Computed values

r²SCAN predicts that P on Ge's site in diamond-cubic Ge [Fd-3m] (charge +1) has an interatomic separation r(P-Ge) for the 4 Ge atoms closest to P of 2.43 Å and a longitudinal force constant ΦL(P–Ge) for the 4 Ge atoms nearest to P of 4.9 eV/Å².